First-principles data

Q: What does DFT-PBEsol give for Al2Ni2Ru3Ti3 (space group No. 38)?
A: The formation energy is -0.66 eV/atom.

Q: What does BEEF-vdW give for Cs2ThI4Br2 (space group I4/mmm) (remark: doubtful)?
A: The hole effective mass mh* harmonically averaged over directions is 1.213 m0.

Q: What does r²SCAN+SOC give for As on the Ge site (As_{Ge}) in Al6FeGe2 (space group No. 157) (1 out of 12) (remark: doubtful: the cells may differ in a second way, such as a distortion that only some of them made, so their differences needn't come from the stated change)?
A: The DOS near EF (about ±0.4 eV) is 0.262 states/eV per atom.

Task: estimate the DFT-r2SCAN result for Pb substituting for Ti in MgTi2O4 (space group I41/amd) (1 in 8).
Answer: lattice parameter c 8.658 angstrom, ⟨dNN⟩ (dopant site, 6-fold coordination) 2.406 angstrom and lattice volume change on a per-atom basis 5.455 %

Q: What does TM give for HfPt6Al (space group P4/mmm)?
A: The DOS near EF (about ±0.4 eV) is 0.469 states/eV per atom.

Task: estimate the DFT-HSE06 result for Ti on the Sc site (Ti_{Sc}) (site 2 of 5) in InSc5YN7 (space group No. 160) (1 out of 15) (remark: doubtful: it includes the strain energy of another functional's geometry).
Answer: energy of substitution 0.75 eV

Q: What does AM05 give for a neutral interstitial O atom (O_{i}) in PtPdGe (space group No. 129) (24-site supercell)?
A: The DOS near EF (about ±0.4 eV) is 0.224 states/eV per atom.

Q: What does DFT-HSE06 give for Os3As2 (space group No. 164)?
A: The DOS near EF (about ±0.4 eV) is 0.554 states/eV per atom.

Q: What does PET-MAD-S 1.6 (machine-learned potential) give for the neutral C vacancy (V_{C}) (site 2 of 2) in Ge2C (space group No. 4) (Ge-rich limit, 24-atom supercell)?
A: The formation energy is 2.32 eV.

Task: estimate the PBEsol+DMFT result for L10 FeNi.
Answer: largest screened d-shell local moment in the paramagnetic phase 2.092 μ_B and highest instantaneous on-site magnetic moment of the d electrons 2.507 μ_B

Task: estimate the DFT-PBEsol result for Tl on the Cd site (Tl_{Cd}) (site 1 of 4) in Zn3Cd4Te7 (space group No. 160) (1 out of 12) (remark: doubtful).
Answer: net spin magnetisation per cell 0.333 μ_B and largest local magnetic moment (spin contribution) 0.057 μ_B

Task: estimate the DFT-r2SCAN result for the neutral B vacancy (V_{B}) in KBO2 (space group No. 167) (48-atom host supercell, chemical potentials taken from the elemental phases).
Answer: formation energy 9.01 eV

Q: What does DFT-HSE06 give for the (1 1 1) face of Rh3V (space group No. 221) (6.5-Å-thick slab)?
A: The DOS near EF (about ±0.2 eV) is 0.753 states/eV per atom.

Task: estimate the DFT-HSE06 result for the (100) surface of Sc4CP2 (space group Pbam) (12.9 Å film) (remark: doubtful: it includes the strain energy of another functional's geometry).
Answer: surface formation energy 1.69 J/m²

Q: What does r²SCAN+rVV10 give for the (1 1 0) face of Pd2Ti3Hf (space group No. 99) (6.6-Å-thick slab)?
A: The vacuum work function is 4.08 eV.

Q: What does DFT-PBEsol give for the (11-20) face of Y2AsSb (space group No. 194) (6.2-Å-thick slab)?
A: The vacuum work function is 3.90 eV.